Simulation summary

With r²SCAN, we obtain for the Cl_{O}–H_{i} center in cuprite Cu2O (in its lowest form at each charge) (remark: not checked against measurements) a P_min (q = 0), lowest principal value of the elastic dipole tensor Pij (P > 0 for expansion) of 1.1 eV, a P2 (q = 0), elastic dipole tensor eigenvalue with P1 ≤ P2 ≤ P3 (positive for expansion) of 3.6 eV and a largest principal value of the elastic dipole tensor in charge state 0 (positive for lattice expansion) of 7.3 eV.

With r²SCAN, we obtain for the Si_{Ga}–H_{i} center in GaN (in its lowest form at each charge) (remark: not checked against measurements) a P_min (q = 0), lowest principal value of the elastic dipole tensor Pij (P > 0 for expansion) of -5.8 eV, a P2 (q = 0), elastic dipole tensor eigenvalue with P1 ≤ P2 ≤ P3 (positive for expansion) of -2.8 eV and a largest principal value of the elastic dipole tensor in charge state 0 (positive for lattice expansion) of -0.6 eV.

Calculations on C on N's site next to P on Si's site in beta-Si3N4 [P63/m] (in its lowest form at each charge) with r²SCAN (remark: not checked against measurements) yield a P_min (q = 0), lowest principal value of the elastic dipole tensor Pij (P > 0 for expansion) of -3.3 eV, a P2 (q = 0), elastic dipole tensor eigenvalue with P1 ≤ P2 ≤ P3 (positive for expansion) of 1.1 eV and a largest principal value of the elastic dipole tensor in charge state 0 (positive for lattice expansion) of 3.0 eV.

With DD-r2SCAN, we obtain for the Pb_{Zr} defect in monoclinic ZrO2 (in its lowest form at each charge) (remark: the supercell may bias an open shell's anisotropy; not checked against measurements) a min eig(Pij), elastic dipole tensor, q = +1, EF − E_VBM = 0 (positive for expansion) of 2.5 eV, an intermediate principal value of the elastic dipole tensor (positive = expansive) for charge state +1, Fermi level at the VBM of 6.6 eV and a largest principal value of the elastic dipole tensor in charge state +1 with the Fermi level at the VBM (positive for lattice expansion) of 10.3 eV.

With HSE06, we obtain for Ni on B's site in BN [F-43m] (in its lowest form at each charge) (remark: not checked against measurements) a min eig(Pij), elastic dipole tensor, q = -1, EF − E_VBM = 0 (positive for expansion) of 21.6 eV, an intermediate principal value of the elastic dipole tensor (positive = expansive) for charge state -1, Fermi level at the VBM of 21.6 eV and a largest principal value of the elastic dipole tensor in charge state -1 with the Fermi level at the VBM (positive for lattice expansion) of 28.8 eV.

With PBEsol, we obtain for the H_{N} defect in theta-TaN (remark: not checked against measurements) a lowest principal elastic dipole moment (positive sign: defect expands the lattice) of -2.3 eV, a middle principal value of the elastic dipole tensor Pij (positive = expands the crystal) of 1.0 eV and a maximum eigenvalue of the elastic dipole tensor Pij (positive = expansive) of 8.3 eV.

With DD-r2SCAN, we obtain for a vacancy of O next to interstitial H in wurtzite BeO [P63mc] (in its lowest form at each charge) (remark: not checked against measurements) a min eig(Pij), elastic dipole tensor, q = -3, EF − E_VBM = 0 (positive for expansion) of 17.1 eV, an intermediate principal value of the elastic dipole tensor (positive = expansive) for charge state -3, Fermi level at the VBM of 20.2 eV and a largest principal value of the elastic dipole tensor in charge state -3 with the Fermi level at the VBM (positive for lattice expansion) of 33.0 eV.

Calculations on the In_{Cu}–v_{Cu} center in Cu (in the lowest form on its migration path) with RPBE (remark: the same calculation in PBEsol missed its lab check) yield a lowest principal elastic dipole moment (positive sign: defect expands the lattice) of 2.7 eV, a middle principal value of the elastic dipole tensor Pij (positive = expands the crystal) of 4.9 eV and a maximum eigenvalue of the elastic dipole tensor Pij (positive = expansive) of 5.7 eV.

With DD-r2SCAN, we obtain for the C_{As}–H_{i} center in CuAu-type InGaAs2 (an ordered alloy, in its lowest form at each charge) (remark: not checked against measurements) a P_min (q = 0), lowest principal value of the elastic dipole tensor Pij (P > 0 for expansion) of -7.5 eV, a P2 (q = 0), elastic dipole tensor eigenvalue with P1 ≤ P2 ≤ P3 (positive for expansion) of -6.5 eV and a largest principal value of the elastic dipole tensor in charge state 0 (positive for lattice expansion) of 1.0 eV.

Calculations on interstitial B in alpha-Ti [P63/mmc] (in the lowest form on its migration path) with PBEsol (remark: this method missed its lab check) yield a lowest principal elastic dipole moment (positive sign: defect expands the lattice) of 6.1 eV, a middle principal value of the elastic dipole tensor Pij (positive = expands the crystal) of 6.1 eV and a maximum eigenvalue of the elastic dipole tensor Pij (positive = expansive) of 9.5 eV.

Calculations on Ga on Al's site in alpha-Al2O3 [R-3c] (in its lowest form at each charge) with DD-r2SCAN (remark: the supercell may bias an open shell's anisotropy; not checked against measurements) yield a min eig(Pij), elastic dipole tensor, q = +1, EF − E_VBM = 0 (positive for expansion) of 3.5 eV, an intermediate principal value of the elastic dipole tensor (positive = expansive) for charge state +1, Fermi level at the VBM of 7.4 eV and a largest principal value of the elastic dipole tensor in charge state +1 with the Fermi level at the VBM (positive for lattice expansion) of 12.5 eV.

Calculations on the B_{Si}–Zn_{Si} center in Si (in its lowest form at each charge) with HSE06 yield a min eig(Pij), elastic dipole tensor, q = -1, EF − E_VBM = 0 (positive for expansion) of -7.9 eV, an intermediate principal value of the elastic dipole tensor (positive = expansive) for charge state -1, Fermi level at the VBM of -3.1 eV and a largest principal value of the elastic dipole tensor in charge state -1 with the Fermi level at the VBM (positive for lattice expansion) of -3.1 eV.

With PBEsol, we obtain for the As_{i} defect in MgO (in the lowest form on its migration path) (remark: not checked against measurements) a min eig(Pij), elastic dipole tensor, q = +3, EF − E_VBM = 0 (positive for expansion) of 31.0 eV, an intermediate principal value of the elastic dipole tensor (positive = expansive) for charge state +3, Fermi level at the VBM of 31.0 eV and a largest principal value of the elastic dipole tensor in charge state +3 with the Fermi level at the VBM (positive for lattice expansion) of 39.7 eV.

With r²SCAN, we obtain for the Ru_{C} defect in cubic diamond (C) (in its lowest form at each charge) a min eig(Pij), elastic dipole tensor, q = +1, EF − E_VBM = 0 (positive for expansion) of 33.1 eV, an intermediate principal value of the elastic dipole tensor (positive = expansive) for charge state +1, Fermi level at the VBM of 33.1 eV and a largest principal value of the elastic dipole tensor in charge state +1 with the Fermi level at the VBM (positive for lattice expansion) of 40.4 eV.

With DD-r2SCAN, we obtain for O on N's site next to a vacancy of N in wurtzite AlN [P63mc] (in its lowest form at each charge) (remark: the pair may not be bound; not checked against measurements) a min eig(Pij), elastic dipole tensor, q = +2, EF − E_VBM = 0 (positive for expansion) of -8.0 eV, an intermediate principal value of the elastic dipole tensor (positive = expansive) for charge state +2, Fermi level at the VBM of -6.6 eV and a largest principal value of the elastic dipole tensor in charge state +2 with the Fermi level at the VBM (positive for lattice expansion) of 9.2 eV.

Calculations on the Nb_{Cu} defect in θ-CuAl2 [I4/mcm] with RPBE (remark: not checked against measurements) yield a lowest principal elastic dipole moment (positive sign: defect expands the lattice) of 7.9 eV, a middle principal value of the elastic dipole tensor Pij (positive = expands the crystal) of 7.9 eV and a maximum eigenvalue of the elastic dipole tensor Pij (positive = expansive) of 9.1 eV.

Calculations on the Sn_{Al}–v_{Al} center in Al (in the lowest form on its migration path) with r²SCAN (remark: the same calculation in PBEsol missed its lab check) yield a lowest principal elastic dipole moment (positive sign: defect expands the lattice) of 1.9 eV, a middle principal value of the elastic dipole tensor Pij (positive = expands the crystal) of 4.2 eV and a maximum eigenvalue of the elastic dipole tensor Pij (positive = expansive) of 4.3 eV.

With PBEsol, we obtain for the Ag_{Ru} defect in Ru (remark: this method missed its lab check) a lowest principal elastic dipole moment (positive sign: defect expands the lattice) of 5.2 eV, a middle principal value of the elastic dipole tensor Pij (positive = expands the crystal) of 5.2 eV and a maximum eigenvalue of the elastic dipole tensor Pij (positive = expansive) of 7.6 eV.

Calculations on interstitial N in W [Im-3m] (in the lowest form on its migration path) with PBEsol (remark: this method missed its lab check) yield a lowest principal elastic dipole moment (positive sign: defect expands the lattice) of 7.7 eV, a middle principal value of the elastic dipole tensor Pij (positive = expands the crystal) of 7.7 eV and a maximum eigenvalue of the elastic dipole tensor Pij (positive = expansive) of 29.4 eV.

With HSE06, we obtain for the Ga_{Si} defect in alpha-quartz SiO2 (in its lowest form at each charge) (remark: not checked against measurements) a min eig(Pij), elastic dipole tensor, q = -1, EF − E_VBM = 0 (positive for expansion) of 0.2 eV, an intermediate principal value of the elastic dipole tensor (positive = expansive) for charge state -1, Fermi level at the VBM of 1.1 eV and a largest principal value of the elastic dipole tensor in charge state -1 with the Fermi level at the VBM (positive for lattice expansion) of 4.7 eV.

Calculations on the Hf_{i} defect in hexagonal La2O3 [P-3m1] (in the lowest form on its migration path) with HSE06 (remark: not checked against measurements) yield a min eig(Pij), elastic dipole tensor, q = +4, EF − E_VBM = 0 (positive for expansion) of 13.5 eV, an intermediate principal value of the elastic dipole tensor (positive = expansive) for charge state +4, Fermi level at the VBM of 14.7 eV and a largest principal value of the elastic dipole tensor in charge state +4 with the Fermi level at the VBM (positive for lattice expansion) of 39.1 eV.

Calculations on the N_{O}–v_{O} center in monoclinic Ga2O3 (in the lowest form on its migration path) with r²SCAN (remark: a rival form or path lies close; not checked against measurements) yield a min eig(Pij), elastic dipole tensor, q = -1, EF − E_VBM = 0 (positive for expansion) of -6.6 eV, an intermediate principal value of the elastic dipole tensor (positive = expansive) for charge state -1, Fermi level at the VBM of 1.8 eV and a largest principal value of the elastic dipole tensor in charge state -1 with the Fermi level at the VBM (positive for lattice expansion) of 5.5 eV.

With DD-r2SCAN, we obtain for the Si_{Zn}–v_{Zn} center in ZnO (in its lowest form at each charge) (remark: not checked against measurements) a min eig(Pij), elastic dipole tensor, q = +2, EF − E_VBM = 0 (positive for expansion) of 2.0 eV, an intermediate principal value of the elastic dipole tensor (positive = expansive) for charge state +2, Fermi level at the VBM of 3.8 eV and a largest principal value of the elastic dipole tensor in charge state +2 with the Fermi level at the VBM (positive for lattice expansion) of 5.8 eV.

Calculations on Mn on Ni's site in MnP-type NiSi [Pnma] with PBEsol (remark: not checked against measurements) yield a lowest principal elastic dipole moment (positive sign: defect expands the lattice) of -1.4 eV, a middle principal value of the elastic dipole tensor Pij (positive = expands the crystal) of 0.1 eV and a maximum eigenvalue of the elastic dipole tensor Pij (positive = expansive) of 3.2 eV.

With DD-r2SCAN, we obtain for F on O's site in HfO2 [Pca21] (in its lowest form at each charge) (remark: not checked against measurements) a min eig(Pij), elastic dipole tensor, q = +1, EF − E_VBM = 0 (positive for expansion) of -3.3 eV, an intermediate principal value of the elastic dipole tensor (positive = expansive) for charge state +1, Fermi level at the VBM of 1.4 eV and a largest principal value of the elastic dipole tensor in charge state +1 with the Fermi level at the VBM (positive for lattice expansion) of 3.1 eV.

With HSE06, we obtain for Zn on Si's site in 3C-SiC [F-43m] (in its lowest form at each charge) (remark: not checked against measurements) a P_min (q = 0), lowest principal value of the elastic dipole tensor Pij (P > 0 for expansion) of 4.9 eV, a P2 (q = 0), elastic dipole tensor eigenvalue with P1 ≤ P2 ≤ P3 (positive for expansion) of 4.9 eV and a largest principal value of the elastic dipole tensor in charge state 0 (positive for lattice expansion) of 12.7 eV.

Calculations on the Ni_{Si} defect in sinoite (Si2N2O) (in its lowest form at each charge) with DD-r2SCAN (remark: the supercell may bias an open shell's anisotropy; not checked against measurements) yield a min eig(Pij), elastic dipole tensor, q = -2, EF − E_VBM = 0 (positive for expansion) of 8.9 eV, an intermediate principal value of the elastic dipole tensor (positive = expansive) for charge state -2, Fermi level at the VBM of 12.6 eV and a largest principal value of the elastic dipole tensor in charge state -2 with the Fermi level at the VBM (positive for lattice expansion) of 20.4 eV.

Calculations on the F_{O}–N_{O} center in bixbyite In2O3 [Ia-3] (in its lowest form at each charge) with DD-r2SCAN (remark: the supercell may bias an open shell's anisotropy; not checked against measurements) yield a min eig(Pij), elastic dipole tensor, q = +1, EF − E_VBM = 0 (positive for expansion) of 3.6 eV, an intermediate principal value of the elastic dipole tensor (positive = expansive) for charge state +1, Fermi level at the VBM of 4.2 eV and a largest principal value of the elastic dipole tensor in charge state +1 with the Fermi level at the VBM (positive for lattice expansion) of 8.2 eV.

Calculations on the Cu_{Ga} defect in GaP (in its lowest form at each charge) with DD-r2SCAN (remark: not checked against measurements) yield a P_min (q = 0), lowest principal value of the elastic dipole tensor Pij (P > 0 for expansion) of -5.3 eV, a P2 (q = 0), elastic dipole tensor eigenvalue with P1 ≤ P2 ≤ P3 (positive for expansion) of -4.6 eV and a largest principal value of the elastic dipole tensor in charge state 0 (positive for lattice expansion) of 1.5 eV.

Calculations on the Sn_{In}–v_{In} center in InP (in the lowest form on its migration path) with PBEsol (remark: the same calculation in r2SCAN missed its lab check) yield a min eig(Pij), elastic dipole tensor, q = -2, EF − E_VBM = 0 (positive for expansion) of -11.9 eV, an intermediate principal value of the elastic dipole tensor (positive = expansive) for charge state -2, Fermi level at the VBM of -11.9 eV and a largest principal value of the elastic dipole tensor in charge state -2 with the Fermi level at the VBM (positive for lattice expansion) of -11.3 eV.

With PBEsol, we obtain for the Re_{Co}–v_{Co} center in fluorite-type CoSi2 (in the lowest form on its migration path) (remark: not checked against measurements) a lowest principal elastic dipole moment (positive sign: defect expands the lattice) of -1.8 eV, a middle principal value of the elastic dipole tensor Pij (positive = expands the crystal) of 4.2 eV and a maximum eigenvalue of the elastic dipole tensor Pij (positive = expansive) of 7.8 eV.

With DD-r2SCAN, we obtain for the H_{i} defect in anatase (TiO2) (in its lowest form at each charge) (remark: not checked against measurements) a min eig(Pij), elastic dipole tensor, q = +1, EF − E_VBM = 0 (positive for expansion) of 2.3 eV, an intermediate principal value of the elastic dipole tensor (positive = expansive) for charge state +1, Fermi level at the VBM of 3.6 eV and a largest principal value of the elastic dipole tensor in charge state +1 with the Fermi level at the VBM (positive for lattice expansion) of 4.9 eV.